We ran r2SCAN+rVV10 on HfF4 adsorbed on Mo(110), with half a layer of O in threefold hollows (2×1) (coverage 0.89 per nm², intact) and found that its shortest bond from adsorbate F to surface Mo is 2.29 Å, its shortest bond from adsorbate Hf to surface O is 2.24 Å and its largest-magnitude change in Hf-F bond length on adsorption (signed) is 0.152 Å.